| Compound | Space group | Case | Functional | Mean radial shift ⟨Δr⟩ of the defect's first neighbours (negative if inward) [Å] | Greatest distance moved by any host atom [Å] |
|---|---|---|---|---|---|
| A15 niobium-germanium | - | V_Nb[0] defect, simulation box of 32 atoms | DFT (r2SCAN) | 0.005 | 0.208 |
| Cs4Au6S5 | No. 157 | V_Cs[0] defect (13-fold site), simulation box of 30 atoms | DFT-PBEsol | 0.030 | 0.459 |
| NbCrN | No. 129 | Cr_Nb[0] defect, simulation box of 24 atoms | DFT-PBE | -0.052 | 0.064 |
| Ti2CdPb | No. 139 | V_Pb[0] defect, simulation box of 32 atoms | DFT-PBE | -0.071 | 0.214 |
| Ti3C2Si | No. 194 | V_Si[0] defect, simulation box of 48 atoms | DFT-PBEsol | -0.003 | 0.149 |
| SrTiSi2 | No. 26 | V_Sr[0] defect, simulation box of 32 atoms | DFT-PBEsol | -0.088 | 0.409 |
| Ca3Ag3P2As | No. 157 | V_Ca[0] defect, simulation box of 27 atoms | DFT-PBEsol | -0.042 | 0.176 |
| Sc2InGaO6 | No. 146 | In_Ga[0] defect, simulation box of 40 atoms | DFT-PBEsol | 0.120 | 0.149 |